First-principles data

tetragonal Ni₄Pd₅Ti₂Zn(112) slab (P4/mmm, tetragonal) by DFT-r2SCAN → specific surface energy 2.04 J m⁻²
tetragonal S₈Sb₄V (I-4m2, tetragonal) by DFT-r2SCAN (remark: the magnetic order is undecided) → total magnetic moment per atom 0.08 μ_B/atom
cubic Hf₃MgO (Pm-3m, cubic) by r2SCAN+rVV10 → D_calc 10.91 g/cc, energy above the convex hull of competing phases 256 meV/atom, E_coh 5.91 eV/atom, N(EF) 0.34 per eV per atom
orthorhombic Cs₂Pd₃Te₄(001) slab (Fmmm, orthorhombic) by r2SCAN+rVV10 → ionization energy 3.51 eV
tetragonal MgNiPt₄Zn₄ (P4/m, tetragonal) by DFT-r2SCAN → formation energy -0.61 eV/atom
cubic NdPtSb (F-43m, cubic) by DFT-r2SCAN → B0 100 GPa
monoclinic BrI₆Rb₃Zr₂ (C2/c, monoclinic) by r2SCAN+rVV10 → D_calc 4.53 g/cc, energy above the convex hull of competing phases 55 meV/atom, E_coh 3.44 eV/atom
orthorhombic Al₂NiPt₆(133) slab (Fmmm, orthorhombic) by DFT-r2SCAN → vacuum work function 5.17 eV
tetragonal GeO₆Sr₂Ti (P4/mmm, tetragonal) by DFT-HSE06 → computed minimum vertical gap between the valence and conduction bands 4.21 eV, computed electronic band gap Eg with SOC included 4.08 eV
β-tungsten diphosphide(010) slab by RPBE → adsorption energy of atomic hydrogen at the GGA-RPBE level -0.25 eV
monoclinic Ca₃N₆Si₂Sr₂(11-2) slab (C2/c, monoclinic) by DFT-r2SCAN → specific surface energy 1.14 J m⁻²
orthorhombic CdSe₄Y₂ (Pnma, orthorhombic), neutral vacancy on the selenium sublattice by r2SCAN+rVV10 → change in net magnetic moment per vacancy 0.00 Bohr magnetons
tetragonal sodium tetrathiostannate (Na₄SnS₄) (P-42₁c, tetragonal) by DFT-HSE06 → computed minimum vertical gap between the valence and conduction bands 3.21 eV, computed electronic band gap Eg with SOC included 3.21 eV; vs measured: Na4SnS4 (tetragonal, second modification): band gap 3.25 eV
orthorhombic CoPt₂Sn₃Te₃ (Pca2₁, orthorhombic) by DFT-r2SCAN → total magnetic moment per atom 0.00 μ_B/atom
CuTi8N7 (P4332) by DFT-r2SCAN → D_calc 5.59 g/cc, E_coh 6.25 eV/atom, N(EF) 0.422 per eV per atom
CaWN2 (P-6m2), (0001) surface by DFT-r2SCAN → specific surface energy 1.78 J m⁻²